Calculated properties

amorphous InGaZnO4 (cooled at 270 K/ps), O atom (bonded to 2 Ga and 2 Zn; 3.45 Å from the defect) at interstitial H (charge +1; as a hydroxyl; nearest metals In at 2.5 Å, Zn at 2.5 Å, Zn at 2.7 Å, Zn at 2.7 Å and In at 2.7 Å) by r²SCAN (remark: not checked against measurements; a learned potential made the glass; without the cell's charged background, about 0.2 eV higher per unit of positive charge; with the core hole its sign may differ) → initial-state O 1s binding-energy shift (relative to its element's mean in the defect-free film) 0.49 eV, initial-state O 1s binding-energy shift (relative to the same atom without the defect) 0.10 eV